Calculated properties

Within optB88-vdW//rev-vdW-DF2, CH on the Si-terminated tetragonal WSi₂(112) surface at an initial N coverage of 12.1 atoms/nm² (lateral cell area: 1.24 nm²) (remark: the same calculation in rev-vdW-DF2 missed its lab check on clean surfaces; the surface itself rearranges; the layer rearranges into a higher form than its reference, and a lower one may exist; the layer has a lower arrangement that the search missed; may include a further rebuilding of the surface) is found to have a formation energy (against CH4(g) and H2(g)) of 0.90 eV and a change in adsorption energy from the clean surface (positive if weaker) of 0.15 eV. Within DFT (PBEsol), P42/nmc-phase ZrO₂ with 12.5% Y and 6.25% Ge cation substitution, compensated by vacancies on 3.12% of the O sites (zero external stress, random alloy modelled by one Zr₂₆Y₄Ge₂O₆₂ SQS) (remark: the same calculation in r2SCAN+rVV10 missed its lab check; the polar phase is strongly distorted) is found to have an energy relative to the polar Pca21 phase of -48.7 meV per formula unit. Within r²SCAN+rVV10, a surface Cu atom (bonded to 8 Cu, and to Cl and Zr of the adsorbate; 0.1 Å above the adsorbate-free surface's top heavy atom; one of 4 alike) beside intact adsorbed ZrCl4 on bare Cu(100) (coverage 0.99 per nm²) is found to have a shortest bond length Cu-Cu of 2.52 Å, a longest bond length Cu-Cu of 2.58 Å, a bond length Cu-Cl (to the adsorbate) of 2.39 Å and a bond length Cu-Zr (to the adsorbate) of 3.21 Å. initially bare Si(100), with buckled dimers (p(2×2)), after adsorbing 10.2 N per nm² (1.18 nm² cell) was studied in r²SCAN+rVV10 (remark: a rebuilt layer, which a real surface needn't reach; from a provisional projection), where its mean N-Si ICOHP (added N bonded to 3 Si, with at least one of those over 0.6 Å above it) equals -7.40 eV and its mean N-Si bond order ICOBI (added N bonded to 3 Si, with at least one of those over 0.6 Å above it) equals 0.79. Within r²SCAN+rVV10//rev-vdW-DF2, cyclo[CCCCCHCH] adsorbed on Si/Ti-terminated Ti5Si3(0001) (remark: the same calculation in rev-vdW-DF2 missed its lab check; run without spin, with rev-vdW-DF2's change with spin added; the program warned about an electronic state) is found to have a formation energy (against CH4(g) and H2(g)) of 8.01 eV. A Si atom (in C2H7O3Si; bonded to O and 2 C, and to O of the surface) of the adsorbed product of the step O-SiHMe2* + O3 → O-SiMe2(OOOH)* (earlier: SiH2Me2 binds at O-H and loses H as H2) on OH-terminated α-cristobalite SiO₂(101) bearing 4.9 single Si–OH groups per square nanometer (at a coverage of 0.61/nm²) was studied in r²SCAN on r²SCAN+rVV10 geometries (remark: the product may have lower forms), where its Bader charge of Si (ground state) equals 2.99 e, its Bader charge of Si (with the core hole, counting its charge) equals 2.53 e and its adsorbate's gain of Bader electrons with the core hole (which overstates the charge transfer) equals 0.20. Within r²SCAN ΔSCF, a pair made of Ga-site Ge and Ga-site Ca in GaN (charge 0, atom: Ca with 4 N at 2.22 to 2.25 Å, part of the defect) (remark: such values missed their lab check, which had only other elements) is found to have a core-level Ca 2p binding-energy shift (relative to Ca on Ga's site at charge -1) of 0.52 eV, an initial-state part of the Ca 2p shift (relative to Ca on Ga's site at charge -1) of 0.51 eV and a final-state (screening) part of the Ca 2p shift (relative to Ca on Ga's site at charge -1) of 0.01 eV. Within r²SCAN with half a core hole, an O atom (neighbours In at 2.16 Å (which has 5 O), In at 2.18 Å (5 O), Zn at 2.22 Å (5 O), In at 2.29 Å (6 O); 2.15 Å from the defect) at an O vacancy (charge +2; the missing O was bonded to 2 In and 1 Zn; nearest metals Zn at 1.7 Å, In at 2.5 Å, In at 2.6 Å, In at 3.4 Å and In at 3.5 Å) in amorphous phase of In-Ga-Zn-O with 10:1:1 cation stoichiometry (1 eV smearing, energy calibration from the experimental ZnO peak position) (remark: not checked against measurements; a learned potential made the glass) is found to have a peak cross-section of the O K-edge absorption (1st of 2 peaks) of 1.29 Mb and a peak cross-section of the O K-edge absorption (2nd of 2 peaks) of 0.75 Mb.